## an extra Ge atom in amorphous Ir45Ta55, relaxed from the largest voids, mean over sites
RPBE on r2SCAN geometries results
remark: not checked against measurements; a learned potential made the glass; some hops end in hardly any well
E_sol at the saddle point of the easiest hop, referenced to bulk Ge: 1.06 eV